Relaxed structures from a DFT study of these cases:
- P on Si's site with added H near the interface of nitrided SiO2 on the polar faces of 4H-SiC
- P on Si's site near the interface of nitrided SiO2 on the polar faces of 4H-SiC

They can include metastable forms and reference structures, such as a clean host or a free molecule. Learned potentials proposed many of the starting structures, and made any amorphous part.

A periodic cell (C83H3N13O62PSi121, charge -1), relaxed in r2SCAN:
283
Lattice="11.0972 0 0 -0.4268 11.089 0 -0.4669 -0.38 26.8402" pbc="T T T"
C 7.984 0.71 0.532
C 2.021 2.068 0.71
C 3.283 7.296 0.686
C 0.205 7.958 0.678
C 10.125 2.949 0.789
C 6.336 6.527 0.75
N 5.001 1.387 0.91
C 1.212 5.068 0.854
N 8.37 8.794 0.876
N 5.402 9.574 0.855
N 2.446 10.259 0.93
N 10.539 10.98 0.886
N 7.089 3.619 0.959
N 4.189 4.294 0.962
N 9.245 5.835 0.995
Si 7.1 10.015 1.247
Si 9.725 1.144 1.301
Si 6.677 1.912 1.34
Si 5.023 7.863 1.277
Si 1.991 8.56 1.324
Si 10.041 9.298 1.288
Si 1.572 0.332 1.354
Si 3.754 2.598 1.355
Si 0.76 3.343 1.419
Si 8.771 4.146 1.423
Si 5.837 4.787 1.429
Si 2.941 5.524 1.421
Si 8.044 7.086 1.4
Si 4.136 10.767 1.353
Si -0.162 6.26 1.458
C 1.573 0.387 3.236
C 9.677 1.143 3.201
C 6.706 1.866 3.228
C 3.71 2.602 3.247
C 4.989 7.782 3.191
C 1.989 8.505 3.217
C 10.12 9.247 3.198
C 7.124 10.038 3.174
C 4.139 10.742 3.236
C 0.741 3.345 3.281
C 8.825 4.099 3.287
C 5.851 4.84 3.293
C 2.879 5.573 3.284
C -0.124 6.298 3.304
C 7.975 7.067 3.271
Si 8.832 10.496 3.839
Si 6.274 0.151 3.87
Si 3.284 0.879 3.879
Si 0.294 1.615 3.872
Si 8.4 2.364 3.881
Si 5.425 3.1 3.89
Si 2.45 3.839 3.905
Si 10.54 4.573 3.913
Si 7.551 5.339 3.918
Si 4.578 6.073 3.903
Si 1.587 6.794 3.9
Si 9.685 7.546 3.898
Si 6.694 8.308 3.857
Si 3.706 9.016 3.858
Si 0.717 9.746 3.861
C 8.83 10.489 5.742
C 6.276 0.149 5.767
C 3.289 0.883 5.765
C 0.294 1.617 5.755
C 8.404 2.364 5.769
C 5.433 3.105 5.774
C 2.444 3.844 5.785
C 10.539 4.582 5.786
C 7.551 5.336 5.797
C 4.574 6.074 5.789
C 1.582 6.795 5.784
C 9.681 7.543 5.779
C 6.689 8.294 5.765
C 3.706 9.014 5.762
C 0.721 9.743 5.751
Si 1.577 0.379 6.371
Si 9.683 1.124 6.38
Si 6.702 1.87 6.414
Si 3.73 2.609 6.395
Si 0.725 3.347 6.389
Si 8.827 4.095 6.403
Si 5.846 4.834 6.422
Si 2.87 5.571 6.415
Si -0.134 6.313 6.407
Si 7.973 7.061 6.418
Si 4.988 7.797 6.419
Si 1.999 8.518 6.406
Si 10.113 9.263 6.396
Si 7.124 10.01 6.406
Si 4.141 10.743 6.4
C 1.581 0.375 8.238
C 9.682 1.122 8.25
C 6.701 1.872 8.305
C 3.74 2.614 8.263
C 0.723 3.352 8.257
C 8.821 4.101 8.274
C 5.84 4.833 8.31
C 2.87 5.572 8.295
C -0.138 6.318 8.284
C 7.974 7.06 8.309
C 4.984 7.794 8.311
C 1.996 8.515 8.292
C 10.114 9.263 8.279
C 7.122 10.007 8.302
C 4.142 10.744 8.288
Si 2.032 2.102 8.828
Si -0.126 -0.098 8.888
Si 7.988 0.642 8.939
Si 4.989 1.377 8.944
Si 10.092 2.849 8.86
Si 7.125 3.603 8.938
Si 1.155 5.098 8.894
Si 9.261 5.817 8.933
Si 6.264 6.561 8.949
Si 0.288 8.036 8.945
Si 8.412 8.789 8.945
Si 2.433 10.24 8.909
Si 4.134 4.331 8.953
Si 3.276 7.296 8.961
Si 5.409 9.515 8.958
C 2.041 2.068 10.665
C 10.087 2.848 10.71
C -0.085 -0.081 10.769
C 8 0.647 10.836
C 4.983 1.377 10.85
C 7.131 3.607 10.83
C 1.156 5.099 10.758
C 9.264 5.815 10.831
C 6.265 6.562 10.843
C 8.421 8.804 10.844
C 2.406 10.255 10.793
C 4.128 4.326 10.865
C 3.261 7.298 10.87
C 0.277 8.032 10.854
C 5.393 9.512 10.866
Si 0.732 3.317 11.179
P 1.598 0.422 11.398
Si 8.863 4.074 11.441
Si 7.987 7.065 11.448
Si 9.736 1.158 11.454
Si 6.698 1.881 11.457
Si 3.678 2.589 11.508
Si 5.851 4.83 11.482
Si 2.833 5.555 11.498
Si -0.126 6.288 11.49
Si 4.972 7.772 11.507
Si 1.963 8.532 11.518
Si 10.141 9.305 11.503
Si 7.115 10.02 11.474
Si 4.104 10.753 11.514
C 0.743 3.27 12.905
C 9.746 1.179 13.343
C 6.683 1.893 13.327
C 7.995 7.068 13.314
C 3.657 2.595 13.439
C 8.898 4.06 13.354
C 5.889 4.837 13.389
C 2.816 5.522 13.424
C -0.136 6.262 13.428
C 4.958 7.739 13.426
C 1.941 8.53 13.414
C 10.133 9.331 13.422
C 7.106 10.025 13.362
C 4.081 10.739 13.428
Si 8.425 2.361 13.926
Si 2.195 3.755 13.917
Si -0.367 4.389 13.892
Si 7.649 5.332 13.923
Si 6.243 0.173 13.98
Si 5.413 3.131 14.005
Si 9.681 7.594 13.974
Si 6.692 8.277 13.981
Si 3.659 8.991 13.971
Si 8.826 10.566 13.955
Si 0.386 1.827 14.075
Si 4.542 5.976 14.052
Si 1.548 6.736 14.091
Si 3.249 0.895 14.243
C 1.516 0.472 14.331
Si 0.712 9.818 14.257
C 0.707 3.433 15.223
O 7.904 5.435 15.548
H 6.706 8.265 15.463
O 8.451 2.2 15.572
O 3.478 8.862 15.599
O 8.621 10.728 15.602
N 6.393 0.424 15.725
O 4.551 5.691 15.698
N 9.5 7.726 15.698
O 3.801 1.02 15.801
N 5.473 3.147 15.77
N 1.618 6.687 15.886
N 0.738 9.261 15.951
Si 8.013 0.758 16.203
H 0.697 3.467 16.311
Si 2.142 8.313 16.347
Si 5.218 1.52 16.366
Si 8.961 6.275 16.44
Si 5.019 4.512 16.732
O 10.303 5.373 16.742
Si -0.625 8.669 16.782
Si 0.586 6.151 17.194
O 8.007 0.877 17.789
O 3.909 3.919 17.811
O 6.093 5.186 17.756
O 8.216 6.747 17.77
O -0.004 7.556 17.805
O 2.647 8.229 17.867
O 9.735 9.592 17.898
O 5.112 1.609 17.994
Si 6.866 6.356 18.543
O 1.148 5.555 18.63
O 5.963 7.694 18.696
O 0.299 0.599 18.813
Si 4.046 2.595 18.75
O 2.603 1.885 18.907
Si 10.015 10.436 19.236
Si 7.652 0.396 19.279
O 2.061 10.323 19.296
O 6.054 10.352 19.325
Si 2.493 8.768 19.362
Si 1.765 0.667 19.507
Si 5.553 8.853 19.746
O 9.027 -0.223 19.83
O 7.419 5.826 19.963
Si 0.68 6.324 20.021
O 3.966 8.783 20.029
O 7.409 1.737 20.148
O 10.137 6.203 20.136
O 1.458 7.77 20.126
O 4.582 2.872 20.247
O -0.37 9.778 20.58
Si 8.795 5.524 20.761
O 8.915 3.897 20.875
O 1.489 0.81 21.119
O 6.262 8.459 21.141
Si 7.91 2.712 21.349
O 1.177 5.597 21.397
Si 5.112 2.633 21.746
Si 0.236 10.668 21.812
O 6.54 3.384 21.92
O 5.413 1.08 22.137
O 8.571 6.141 22.232
O 7.621 10.427 22.181
O 8.649 1.846 22.508
Si 6.62 9.213 22.505
O 10.557 0.091 22.747
O 3.983 3.125 22.779
O 1.267 9.902 22.805
Si 8.999 0.343 23
Si 1.283 5.772 22.992
O 5.311 9.816 23.229
O 2.335 6.921 23.43
Si 5.28 0.243 23.516
Si 7.723 6.613 23.498
O 7.329 8.167 23.468
O 1.823 4.378 23.582
O 6.39 5.707 23.663
O -0.108 6.133 23.725
O 3.725 0.224 23.88
Si 3.181 3.668 24.058
Si 2.037 10.36 24.16
O 8.659 0.028 24.573
O 6.158 0.868 24.748
O 4.58 7.323 24.673
O 4.197 4.688 24.797
Si 5.291 5.872 24.826
O 8.627 6.535 24.816
Si 2.982 7.522 24.776
O 2.566 9.056 24.931
O 1.503 0.135 25.121
O 2.651 2.532 25.079
Si 10.122 6.057 25.089
O -0.056 2.164 25.199
O 8.266 2.38 25.339
Si 7.612 0.871 25.5
O 9.983 4.474 25.451
Si 1.419 1.656 25.68
Si 9.732 2.918 25.813
O 2.526 6.699 26.108
O -0.288 7.155 26.106
O 6.131 5.888 26.199
H 0.793 4.694 26.604

A periodic cell (C83H3N13O62PSi121, net moment 1 μB), relaxed in r2SCAN:
283
Lattice="11.0972 0 0 -0.4268 11.089 0 -0.4669 -0.38 26.8402" pbc="T T T"
C 7.984 0.708 0.538
C 2.023 2.065 0.713
C 3.284 7.294 0.69
C 0.206 7.955 0.682
C 10.127 2.946 0.793
C 6.338 6.523 0.754
N 5.002 1.384 0.918
C 1.213 5.065 0.859
N 8.371 8.792 0.882
N 5.403 9.572 0.861
N 2.447 10.256 0.937
N 10.54 10.977 0.893
N 7.091 3.615 0.966
N 4.19 4.291 0.969
N 9.247 5.831 1.003
Si 7.101 10.014 1.248
Si 9.726 1.141 1.303
Si 6.678 1.909 1.343
Si 5.024 7.859 1.276
Si 1.992 8.557 1.326
Si 10.043 9.295 1.29
Si 1.574 0.33 1.355
Si 3.755 2.595 1.357
Si 0.761 3.339 1.421
Si 8.773 4.143 1.426
Si 5.839 4.784 1.432
Si 2.942 5.521 1.422
Si 8.046 7.083 1.401
Si 4.137 10.764 1.355
Si -0.161 6.256 1.46
C 1.575 0.384 3.243
C 9.679 1.14 3.207
C 6.707 1.863 3.235
C 4.991 7.779 3.195
C 1.99 8.502 3.223
C 10.122 9.244 3.204
C 7.126 10.035 3.179
C 4.14 10.739 3.243
C 3.711 2.598 3.253
C 0.742 3.341 3.287
C 8.827 4.095 3.293
C 5.853 4.835 3.299
C 2.88 5.57 3.29
C -0.122 6.294 3.311
C 7.977 7.064 3.276
Si 8.834 10.493 3.839
Si 6.275 0.147 3.871
Si 3.286 0.876 3.881
Si 0.296 1.611 3.874
Si 8.403 2.36 3.882
Si 5.425 3.096 3.893
Si 2.451 3.836 3.907
Si 10.543 4.568 3.915
Si 7.553 5.335 3.919
Si 4.58 6.07 3.902
Si 1.588 6.791 3.901
Si 9.687 7.543 3.9
Si 6.696 8.304 3.856
Si 3.708 9.012 3.857
Si 0.718 9.743 3.863
C 8.832 10.486 5.748
C 6.276 0.145 5.774
C 3.29 0.88 5.774
C 0.295 1.614 5.764
C 8.407 2.359 5.777
C 5.432 3.101 5.782
C 2.445 3.841 5.791
C 10.543 4.577 5.794
C 7.553 5.332 5.801
C 4.576 6.071 5.792
C 1.584 6.794 5.792
C 9.684 7.54 5.786
C 6.691 8.29 5.768
C 3.708 9.011 5.767
C 0.723 9.74 5.76
Si 1.579 0.376 6.372
Si 9.685 1.119 6.38
Si 6.704 1.866 6.412
Si 3.729 2.607 6.398
Si 0.729 3.343 6.393
Si 8.829 4.091 6.402
Si 5.848 4.831 6.42
Si 2.872 5.569 6.413
Si -0.131 6.309 6.406
Si 7.975 7.057 6.415
Si 4.99 7.792 6.415
Si 2.003 8.517 6.407
Si 10.114 9.261 6.397
Si 7.125 10.005 6.403
Si 4.142 10.738 6.4
C 1.582 0.372 8.249
C 9.685 1.116 8.26
C 6.703 1.869 8.307
C 3.736 2.611 8.277
C 0.729 3.346 8.272
C 8.824 4.096 8.278
C 5.843 4.83 8.312
C 2.873 5.57 8.297
C -0.136 6.314 8.287
C 7.977 7.055 8.312
C 4.987 7.788 8.312
C 2 8.515 8.305
C 10.115 9.262 8.29
C 7.123 10.003 8.303
C 4.141 10.738 8.297
Si 2.031 2.092 8.839
Si -0.122 -0.101 8.89
Si 7.986 0.637 8.934
Si 4.994 1.374 8.94
Si 10.092 2.846 8.862
Si 7.127 3.6 8.937
Si 4.138 4.332 8.95
Si 1.159 5.098 8.892
Si 9.263 5.813 8.932
Si 6.267 6.557 8.947
Si 0.289 8.03 8.945
Si 8.411 8.783 8.941
Si 2.431 10.24 8.911
Si 3.281 7.291 8.958
Si 5.414 9.507 8.951
C 2.039 2.049 10.699
C 10.086 2.844 10.715
C -0.076 -0.083 10.795
C 8.002 0.641 10.836
C 4.99 1.375 10.845
C 7.134 3.605 10.832
C 1.161 5.097 10.759
C 9.267 5.811 10.834
C 6.267 6.558 10.844
C 8.42 8.8 10.841
C 2.399 10.261 10.822
C 4.131 4.326 10.864
C 3.266 7.294 10.87
C 0.277 8.025 10.858
C 5.396 9.504 10.86
Si 0.726 3.325 11.175
P 1.593 0.41 11.391
Si 8.862 4.073 11.443
Si 7.988 7.06 11.447
Si 9.725 1.159 11.452
Si 6.704 1.881 11.454
Si 3.697 2.593 11.496
Si 5.857 4.828 11.484
Si 2.836 5.551 11.5
Si -0.125 6.281 11.493
Si 4.977 7.766 11.506
Si 1.965 8.514 11.512
Si 10.133 9.289 11.498
Si 7.116 10.014 11.47
Si 4.124 10.75 11.498
C 0.744 3.29 12.901
C 9.739 1.177 13.343
C 6.685 1.891 13.323
C 7.996 7.066 13.312
C 3.673 2.603 13.415
C 8.9 4.058 13.359
C 5.896 4.838 13.394
C 2.82 5.515 13.431
C -0.132 6.259 13.438
C 4.961 7.735 13.427
C 1.951 8.513 13.402
C 10.126 9.323 13.411
C 7.109 10.02 13.358
C 4.108 10.73 13.399
Si 8.416 2.363 13.932
Si 2.204 3.75 13.916
Si -0.371 4.391 13.902
Si 7.655 5.334 13.93
Si 6.255 0.171 13.973
C 1.552 0.446 14.032
Si 0.359 1.846 14.016
Si 5.424 3.134 14.007
Si 9.676 7.588 13.975
Si 6.695 8.273 13.984
Si 3.67 8.989 13.963
Si 8.817 10.562 13.957
Si 4.547 5.972 14.062
Si 1.556 6.734 14.098
Si 3.314 0.898 14.153
Si 0.709 9.761 14.195
C 0.709 3.384 15.223
O 7.926 5.445 15.548
H 6.709 8.264 15.466
O 8.431 2.197 15.573
O 3.476 8.905 15.587
O 8.6 10.737 15.598
N 6.359 0.421 15.717
O 3.739 1.002 15.746
O 4.55 5.688 15.703
N 9.502 7.75 15.691
N 5.437 3.132 15.768
N 1.622 6.738 15.883
N 0.735 9.338 15.914
Si 7.981 0.758 16.21
H 0.691 3.401 16.312
Si 2.139 8.367 16.341
Si 5.16 1.502 16.351
Si 8.972 6.296 16.445
Si 5.019 4.51 16.742
O 10.329 5.407 16.726
Si -0.63 8.716 16.762
Si 0.596 6.198 17.2
O 6.111 5.185 17.742
O 7.972 0.876 17.79
O 3.912 3.926 17.822
O 8.22 6.763 17.768
O 0.009 7.613 17.78
O 2.629 8.302 17.86
O 9.737 9.636 17.878
O 5.037 1.577 17.972
Si 6.871 6.358 18.545
O 1.154 5.598 18.627
O 5.96 7.689 18.697
O 0.295 0.62 18.818
Si 4.027 2.598 18.762
O 2.569 1.925 18.926
Si 10.013 10.455 19.239
Si 7.638 0.396 19.289
O 6.045 10.349 19.328
O 2.068 10.362 19.326
Si 2.486 8.803 19.374
Si 1.75 0.696 19.536
O 9.018 -0.22 19.823
Si 5.549 8.848 19.752
O 7.428 5.821 19.957
Si 0.683 6.343 20.035
O 3.961 8.782 20.026
O 7.404 1.742 20.149
O 10.141 6.207 20.132
O 1.448 7.796 20.121
O 4.596 2.856 20.244
O -0.372 9.793 20.576
Si 8.8 5.524 20.765
O 8.92 3.896 20.876
O 1.463 0.833 21.142
O 6.256 8.454 21.145
Si 7.911 2.714 21.353
O 1.187 5.614 21.401
Si 5.117 2.633 21.753
Si 0.227 10.673 21.824
O 6.542 3.39 21.92
O 5.42 1.082 22.146
O 8.571 6.144 22.231
O 7.613 10.426 22.177
O 8.646 1.843 22.509
Si 6.616 9.21 22.509
O 10.546 0.079 22.76
O 3.981 3.129 22.774
O 1.266 9.903 22.804
Si 8.988 0.338 23.005
Si 1.288 5.775 23
O 5.308 9.815 23.235
O 2.343 6.92 23.437
Si 5.278 0.242 23.523
Si 7.724 6.613 23.501
O 7.329 8.166 23.471
O 1.823 4.376 23.581
O 6.391 5.706 23.666
O -0.105 6.135 23.729
O 3.721 0.226 23.879
Si 3.182 3.668 24.058
Si 2.037 10.358 24.162
O 8.646 0.022 24.575
O 4.585 7.322 24.69
O 6.15 0.868 24.76
O 4.197 4.686 24.799
Si 5.294 5.868 24.83
O 8.629 6.534 24.818
Si 2.986 7.523 24.783
O 2.568 9.057 24.935
O 1.502 0.132 25.126
O 2.652 2.531 25.081
Si 10.123 6.056 25.091
O -0.056 2.162 25.204
O 8.266 2.377 25.344
Si 7.606 0.87 25.503
O 9.984 4.473 25.457
Si 1.42 1.654 25.68
Si 9.732 2.916 25.815
O 2.523 6.7 26.114
O -0.288 7.151 26.113
O 6.134 5.876 26.205
H 0.792 4.691 26.609

A periodic cell (C83H3N13O62PSi121, charge +1), relaxed in r2SCAN:
283
Lattice="11.0972 0 0 -0.4268 11.089 0 -0.4669 -0.38 26.8402" pbc="T T T"
C 7.985 0.703 0.551
C 2.026 2.061 0.718
C 3.286 7.29 0.698
C 0.208 7.949 0.69
C 10.129 2.941 0.801
C 6.341 6.515 0.759
N 5.005 1.379 0.931
C 1.215 5.059 0.87
N 8.374 8.787 0.894
N 5.405 9.568 0.873
N 2.45 10.251 0.948
N 10.543 10.972 0.904
N 7.095 3.608 0.98
N 4.193 4.285 0.98
N 9.25 5.825 1.015
Si 9.728 1.137 1.309
Si 5.027 7.854 1.279
Si 1.993 8.552 1.333
Si 10.046 9.29 1.296
Si 7.103 10.01 1.255
Si 1.576 0.326 1.36
Si 6.681 1.903 1.354
Si 3.757 2.59 1.363
Si 0.763 3.333 1.426
Si 8.777 4.136 1.433
Si 5.842 4.778 1.438
Si 2.944 5.516 1.428
Si 8.049 7.077 1.405
Si 4.139 10.759 1.362
Si -0.159 6.251 1.468
C 9.683 1.135 3.219
C 4.994 7.774 3.202
C 1.992 8.498 3.235
C 10.125 9.24 3.215
C 7.129 10.03 3.191
C 1.578 0.379 3.255
C 6.709 1.857 3.251
C 3.713 2.593 3.265
C 0.746 3.335 3.298
C 8.832 4.088 3.306
C 5.856 4.828 3.309
C 2.882 5.565 3.3
C -0.119 6.288 3.324
C 7.98 7.058 3.285
C 4.142 10.734 3.255
Si 8.837 10.488 3.845
Si 6.276 0.141 3.879
Si 3.288 0.871 3.889
Si 0.299 1.606 3.883
Si 8.407 2.353 3.891
Si 5.426 3.09 3.901
Si 2.453 3.83 3.913
Si 10.548 4.561 3.924
Si 7.557 5.329 3.923
Si 4.584 6.064 3.905
Si 1.591 6.788 3.908
Si 9.69 7.539 3.906
Si 6.699 8.298 3.859
Si 3.71 9.006 3.862
Si 0.721 9.739 3.871
C 6.276 0.138 5.787
C 3.291 0.875 5.791
C 0.3 1.609 5.782
C 8.413 2.351 5.791
C 5.431 3.093 5.798
C 2.448 3.835 5.804
C 10.55 4.569 5.81
C 7.558 5.325 5.809
C 4.581 6.064 5.798
C 1.588 6.792 5.805
C 9.689 7.538 5.8
C 6.695 8.283 5.775
C 3.711 9.005 5.777
C 0.727 9.737 5.776
C 8.836 10.481 5.76
Si 1.582 0.371 6.383
Si 9.69 1.11 6.391
Si 6.707 1.86 6.415
Si 3.726 2.601 6.411
Si 0.737 3.335 6.407
Si 8.834 4.085 6.406
Si 5.852 4.825 6.42
Si 2.877 5.565 6.413
Si -0.127 6.305 6.41
Si 7.979 7.051 6.417
Si 4.995 7.785 6.414
Si 2.009 8.515 6.417
Si 10.117 9.259 6.407
Si 7.128 9.999 6.403
Si 4.141 10.73 6.407
C 1.585 0.367 8.274
C 9.694 1.104 8.284
C 6.709 1.863 8.313
C 3.729 2.603 8.305
C 0.739 3.335 8.303
C 8.829 4.09 8.286
C 5.848 4.823 8.316
C 2.879 5.566 8.299
C -0.131 6.309 8.293
C 7.982 7.047 8.317
C 4.993 7.78 8.313
C 2.006 8.516 8.33
C 10.121 9.264 8.316
C 7.126 9.996 8.306
C 4.138 10.73 8.318
Si -0.108 -0.102 8.916
Si 7.988 0.629 8.934
Si 5.002 1.369 8.939
Si 2.031 2.073 8.877
Si 10.091 2.841 8.869
Si 7.132 3.596 8.938
Si 4.144 4.332 8.948
Si 1.167 5.098 8.891
Si 9.268 5.807 8.935
Si 6.272 6.549 8.945
Si 8.411 8.775 8.939
Si 5.42 9.496 8.944
Si 2.426 10.243 8.933
Si 3.291 7.283 8.955
Si 0.292 8.02 8.951
C 10.085 2.839 10.724
C 8.004 0.632 10.838
C 5.002 1.371 10.839
C 2.033 2.014 10.776
C 7.139 3.601 10.837
C 1.171 5.1 10.756
C 9.273 5.804 10.842
C 6.274 6.55 10.846
C 8.419 8.793 10.838
C -0.051 -0.081 10.864
C 4.138 4.328 10.862
C 3.277 7.285 10.868
C 0.279 8.015 10.867
C 5.403 9.49 10.85
C 2.386 10.271 10.886
Si 0.719 3.339 11.163
Si 8.862 4.071 11.45
Si 7.991 7.052 11.447
P 1.595 0.394 11.491
Si 9.711 1.16 11.456
Si 6.712 1.879 11.452
Si 3.723 2.6 11.478
Si 5.866 4.825 11.49
Si 2.844 5.547 11.502
Si -0.122 6.27 11.501
Si 4.986 7.755 11.504
Si 1.974 8.488 11.503
Si 10.123 9.268 11.492
Si 7.118 10.004 11.466
Si 4.152 10.742 11.475
C 0.738 3.336 12.885
C 9.728 1.172 13.349
C 6.688 1.887 13.32
C 7.999 7.063 13.31
C 1.597 0.419 13.414
C 3.694 2.616 13.375
C 8.904 4.053 13.371
C 5.906 4.836 13.404
C 2.827 5.507 13.44
C 4.969 7.726 13.425
C 1.971 8.487 13.377
C 10.11 9.315 13.391
C 7.109 10.011 13.351
C 4.141 10.715 13.355
C -0.125 6.255 13.457
Si 0.349 1.851 13.898
Si 8.404 2.364 13.946
Si 2.218 3.74 13.902
Si -0.374 4.388 13.918
Si 7.665 5.337 13.941
Si 3.688 8.986 13.941
Si 6.259 0.165 13.962
Si 3.354 0.896 13.996
Si 5.43 3.134 14.007
Si 9.674 7.584 13.973
Si 6.7 8.266 13.987
Si 8.798 10.555 13.963
Si 4.554 5.966 14.073
Si 1.571 6.735 14.103
Si 0.715 9.726 14.065
C 0.748 3.284 15.207
H 6.71 8.261 15.467
O 3.618 0.968 15.622
O 8.385 2.192 15.581
O 7.961 5.464 15.551
O 3.487 8.963 15.56
O 8.544 10.744 15.593
N 6.289 0.414 15.701
O 4.55 5.684 15.709
N 9.503 7.794 15.678
N 5.364 3.105 15.763
N 0.736 9.456 15.81
N 1.64 6.819 15.874
Si 7.912 0.758 16.217
Si 5.038 1.466 16.307
H 0.734 3.246 16.296
Si 2.136 8.463 16.311
Si 8.992 6.335 16.449
O 10.371 5.464 16.697
Si -0.626 8.802 16.707
Si 5.013 4.503 16.753
Si 0.618 6.278 17.195
O 6.135 5.18 17.716
O 0.037 7.712 17.722
O 7.901 0.872 17.791
O 3.917 3.939 17.846
O 8.23 6.785 17.768
O 2.588 8.465 17.834
O 9.761 9.717 17.83
O 4.878 1.514 17.917
Si 6.88 6.356 18.541
O 1.165 5.676 18.614
O 5.959 7.68 18.7
O 0.285 0.662 18.837
Si 3.99 2.599 18.776
O 2.505 2.012 18.992
Si 10.013 10.484 19.232
Si 7.617 0.389 19.303
O 6.024 10.344 19.342
Si 2.469 8.874 19.383
O 2.085 10.444 19.405
Si 1.718 0.757 19.597
O 9.002 -0.239 19.801
Si 5.537 8.838 19.759
O 7.441 5.809 19.943
Si 0.685 6.386 20.041
O 3.948 8.774 20.008
O 10.145 6.221 20.12
O 1.428 7.85 20.098
O 7.413 1.743 20.154
O 4.64 2.813 20.227
O -0.375 9.814 20.564
Si 8.81 5.525 20.765
O 8.933 3.898 20.881
O 1.4 0.877 21.194
O 6.231 8.442 21.156
Si 7.923 2.715 21.36
O 1.199 5.659 21.397
Si 5.133 2.62 21.754
Si 0.204 10.672 21.842
O 6.551 3.389 21.922
O 5.438 1.075 22.159
O 8.575 6.153 22.225
O 7.583 10.433 22.164
O 8.658 1.837 22.511
Si 6.601 9.207 22.516
O 10.517 0.027 22.788
O 3.983 3.123 22.756
O 1.264 9.902 22.799
Si 8.964 0.325 23.01
Si 1.298 5.784 23.003
O 5.3 9.808 23.257
O 2.354 6.923 23.448
Si 5.274 0.239 23.537
Si 7.729 6.618 23.5
O 7.337 8.171 23.468
O 1.831 4.374 23.555
O 6.396 5.711 23.668
O -0.096 6.131 23.735
O 3.713 0.231 23.87
Si 3.185 3.663 24.043
Si 2.035 10.357 24.16
O 8.614 0.008 24.578
O 4.592 7.32 24.714
O 6.132 0.869 24.783
O 4.2 4.681 24.787
Si 5.298 5.862 24.833
O 8.635 6.534 24.816
Si 2.994 7.526 24.795
O 2.573 9.061 24.938
O 1.503 0.129 25.129
O 2.649 2.535 25.074
Si 10.126 6.052 25.094
O -0.057 2.158 25.21
O 8.265 2.369 25.354
Si 7.594 0.867 25.513
O 9.983 4.47 25.466
Si 1.422 1.652 25.678
Si 9.732 2.912 25.819
O 2.521 6.703 26.124
O -0.288 7.144 26.123
O 6.136 5.856 26.213
H 0.791 4.686 26.619
